Simulation summary

SCAN predicts that Pb₆C₅Ge (Pmm2, no. 25) (remark: doubtful: it includes the strain energy of another functional's geometry) has a formation energy of 1.3 eV/atom. Experimentally, unstrained SrTiO3 (cubic perovskite, Pm-3m) has a smallest direct gap of 3.75 eV. PBE0 predicts that cubic SrTiO₃ (Pm-3m, no. 221) (biaxially strained by +1.6% in the (001) plane, cell otherwise fixed) has a calculated smallest direct gap of 4.329 eV.